rev-vdW-DF2 run on solid Ta(iPr-guan)(C5Me5)(NtBu), molecular crystal, space group P21/c, 4 formula units per primitive cell (remark: this method missed its lab check on differences between like compounds; this functional's sublimation energies depend on the pseudopotentials) finished: sublimation energy at 0 K without ZPE = 136.7 kJ mol⁻¹, enthalpy of sublimation at 298 K, estimated as the static sublimation energy minus 2RT = 131.7 kJ mol⁻¹, cohesive energy of the crystal relative to unrelaxed molecules = 146.8 kJ mol⁻¹, molecular relaxation energy (gas-phase minimum minus isolated molecule at its crystal geometry) = -10.1 kJ mol⁻¹
r2SCAN-D4//rev-vdW-DF2 run on solid Pd(C11H5F6N2)(hfac) (C11H5F6N2 has SMILES FC(F)(F)c1cc(C(F)(F)F)c(-c2ccccn2)[n-]1), molecular solid, P-1, 8 f.u. per primitive cell (remark: the same calculation in rev-vdW-DF2 missed its lab check on differences between like compounds) finished: sublimation energy at 0 K without ZPE = 142.5 kJ mol⁻¹, enthalpy of sublimation at 298 K, estimated as the static sublimation energy minus 2RT = 137.5 kJ mol⁻¹, dispersion component (D4) of the static energy of sublimation = 86.0 kJ mol⁻¹
PBE0-D4//rev-vdW-DF2 run on solid La(thd)3(bipy), molecular crystal, space group P-1, 2 formula units per primitive cell, hypothetical packing copied from the Dy analogue (remark: the same calculation in rev-vdW-DF2 missed its lab check on differences between like compounds) finished: sublimation energy at 0 K without ZPE = 185.4 kJ mol⁻¹, heat of sublimation at 298 K = 181.1 kJ mol⁻¹, dispersion component (D4) of the static energy of sublimation = 225.9 kJ mol⁻¹
r2SCAN-D4//rev-vdW-DF2 run on solid Cr(C12H15N)(CO)3 (C12H15N has SMILES C=CCN1CC(C)c2ccccc21), molecular solid, P21/c, 4 f.u. per primitive cell (remark: the same calculation in rev-vdW-DF2 missed its lab check on differences between like compounds; a free molecule wasn't fully relaxed) finished: sublimation energy at 0 K without ZPE = 119.3 kJ mol⁻¹, enthalpy of sublimation at 298 K, estimated as the static sublimation energy minus 2RT = 114.3 kJ mol⁻¹, dispersion component (D4) of the static energy of sublimation = 65.4 kJ mol⁻¹
r2SCAN-D4//rev-vdW-DF2 run on solid Ti(C6H6NO)2(OiPr)2 (C6H6NO has SMILES Cc1cccc([O-])n1), molecular solid, P21/c, 8 f.u. per primitive cell (remark: the same calculation in rev-vdW-DF2 missed its lab check on differences between like compounds) finished: sublimation energy at 0 K without ZPE = 126.4 kJ mol⁻¹, enthalpy of sublimation at 298 K, estimated as the static sublimation energy minus 2RT = 121.4 kJ mol⁻¹, dispersion component (D4) of the static energy of sublimation = 78.8 kJ mol⁻¹
PBE0-D4//rev-vdW-DF2 run on transfer of HgI2 from the crystal to the gas phase, layered, space group P42/nmc, Z = 8 per primitive cell (remark: the same calculation in rev-vdW-DF2 missed its lab check on differences between like compounds) finished: sublimation energy at 0 K without ZPE = 100.6 kJ mol⁻¹, heat of sublimation at 298 K = 97.0 kJ mol⁻¹, dispersion component (D4) of the static energy of sublimation = 79.3 kJ mol⁻¹
r2SCAN+rVV10//rev-vdW-DF2 run on sublimation Zn2(C9H20N3)2(hmds)2(s) → Zn2(C9H20N3)2(hmds)2(g) (C9H20N3 has SMILES CCN(CC)C(=[N-])N(CC)CC), molecular solid, P-1, 2 f.u. per primitive cell (remark: the same calculation in rev-vdW-DF2 missed its lab check on differences between like compounds) finished: sublimation energy at 0 K without ZPE = 180.4 kJ mol⁻¹, enthalpy of sublimation at 298 K, estimated as the static sublimation energy minus 2RT = 175.4 kJ mol⁻¹
r2SCAN+rVV10//rev-vdW-DF2 run on solid Bi(C15H39N4Si3) (C15H39N4Si3 has SMILES C[Si](C)(C)[N-]CCN(CC[N-][Si](C)(C)C)CC[N-][Si](C)(C)C), molecular solid, R-3, 2 f.u. per primitive cell (remark: the same calculation in rev-vdW-DF2 missed its lab check on differences between like compounds) finished: sublimation energy at 0 K without ZPE = 143.3 kJ mol⁻¹, heat of sublimation at 298 K = 139.5 kJ mol⁻¹